Simulation summary

1. bare Cu(110), tricarbonyl(trimethylenemethane)ruthenium adsorbed on a full inhibitor layer of aniline (bound by aniline → C6H6N* + ½ H2; 3.7 per nm²), less one molecule per cell,, 1.08 nm² cell: r2SCAN+rVV10 minimum O(molecule)–Cu(surface) distance 2.32 Å, vertical position of the precursor's Ru atom relative to the topmost non-hydrogen atom of the unperturbed layer, positive above -0.2 Å, total Bader charge of the adsorbed molecule -0.07 e